DFT results

Formula  Functional  Interfacial energy [J/m²]
PtSi on a BP(110) substrate  r2SCAN meta-GGA  1.48